r2SCAN+rVV10 run on Mg2Ga2Se5 [P-3m1] finished: V_zz(Mg) = 0.016 ×10²¹ V/m², EFG asymmetry parameter η at the Mg site = 0.00, magnitude of the Mg quadrupole coupling constant = 0.078 MHz, highest pure quadrupole resonance frequency of magnesium = 0.023 MHz, V_zz(Ga) = -6.21 ×10²¹ V/m², EFG asymmetry parameter η at the Ga site = 0.00
r2SCAN meta-GGA run on YCrO4F [C2/m] finished: V_zz(Y) = -4.41 ×10²¹ V/m², EFG asymmetry parameter η at the Y site = 0.37, V_zz(Cr) = 3.26 ×10²¹ V/m², EFG asymmetry parameter η at the Cr site = 0.70, magnitude of the Cr quadrupole coupling constant = 11.8 MHz, highest pure quadrupole resonance frequency of chromium = 6.37 MHz
r2SCAN+U run on CuSe3O9 [Cc] finished: V_zz(Cu) = -18.7 ×10²¹ V/m², EFG asymmetry parameter η at the Cu site = 0.43, magnitude of the Cu quadrupole coupling constant = 99.6 MHz, highest pure quadrupole resonance frequency of copper = 51.3 MHz
r2SCAN meta-GGA run on Sc2Ag [Cmcm] finished: V_zz(Ag) = -2.96 ×10²¹ V/m², EFG asymmetry parameter η at the Ag site = 0.56
r2SCAN+rVV10 run on BeHI [Cmc2_1] finished: V_zz(Be) = -0.34 ×10²¹ V/m², EFG asymmetry parameter η at the Be site = 0.72, magnitude of the Be quadrupole coupling constant = 0.437 MHz, highest pure quadrupole resonance frequency of beryllium = 0.236 MHz, V_zz(H) = 1.54 ×10²¹ V/m², EFG asymmetry parameter η at the H site = 0.29
r2SCAN meta-GGA run on Y3CuGa3Sn2 [P-62m] finished: V_zz(Ga) = -5.17 ×10²¹ V/m², EFG asymmetry parameter η at the Ga site = 0.90, magnitude of the Ga quadrupole coupling constant = 21.4 MHz, highest pure quadrupole resonance frequency of gallium = 12.0 MHz, V_zz(Sn) = -16.9 ×10²¹ V/m², EFG asymmetry parameter η at the Sn site = 0.00
r2SCAN+rVV10 run on BaSrZnSe3 [Pnma] finished: V_zz(Ba) = -6.10 ×10²¹ V/m², EFG asymmetry parameter η at the Ba site = 0.69, magnitude of the Ba quadrupole coupling constant = 34.8 MHz, highest pure quadrupole resonance frequency of barium = 18.7 MHz, V_zz(Sr) = -1.96 ×10²¹ V/m², EFG asymmetry parameter η at the Sr site = 0.72
r2SCAN meta-GGA run on Ba3RhSn3 [C2/m] finished: V_zz(Rh) = 6.41 ×10²¹ V/m², EFG asymmetry parameter η at the Rh site = 0.14
r2SCAN meta-GGA run on Rh2IrO6 [P42/mnm] finished: V_zz(Rh) = -4.05 ×10²¹ V/m², EFG asymmetry parameter η at the Rh site = 0.82
r2SCAN+rVV10 run on Rb2(N3)Br [P4/mbm] finished: V_zz(Rb) = 0.36 ×10²¹ V/m², EFG asymmetry parameter η at the Rb site = 0.00, magnitude of the Rb quadrupole coupling constant = 1.16 MHz, highest pure quadrupole resonance frequency of rubidium = 0.579 MHz, V_zz(Br) = 0.28 ×10²¹ V/m², EFG asymmetry parameter η at the Br site = 0.95
r2SCAN+rVV10 run on Lu2SnAt2 [R-3m] finished: V_zz(At) = 0.43 ×10²¹ V/m², EFG asymmetry parameter η at the At site = 0.00
r2SCAN meta-GGA run on Ta4Nb3Co6 [R-3m] finished: V_zz(Co) = 1.77 ×10²¹ V/m², EFG asymmetry parameter η at the Co site = 0.44, magnitude of the Co quadrupole coupling constant = 18.0 MHz, highest pure quadrupole resonance frequency of cobalt = 3.78 MHz